formula	symmetry	system	theory	share of κ_lat due to interband phonon tunnelling at 300 K (r2SCAN, Boltzmann equation, mass substitution on one element) [%]	4-phonon to total scattering rate ratio τ_4ph⁻¹/τ_tot⁻¹ for heat-carrying modes with one element's mass rescaled (phonon BTE, r2SCAN, 300 K) [%]	phonon MFP at 50% κL accumulation at 300 K from the r2SCAN BTE with the atomic mass of one element modified [nm]	a-axis lattice thermal conductivity κ_lat at 300 K with mass substitution on one element (r2SCAN, phonon BTE) [W/m·K]	b-axis lattice thermal conductivity at 300 K (BTE, r2SCAN) with the atomic mass of one element changed [W/m·K]	c-axis lattice thermal conductivity at 300 K from the Boltzmann transport equation in r2SCAN with the atomic mass of one element altered [W/m·K]
lanthanum stannate	Fd-3m	temperature: 300, mass of: La, mass: 175.0	Boltzmann equation in r²SCAN, with La's mass set to 175	6.02	5.7	116.1	7.00	7.00	7.00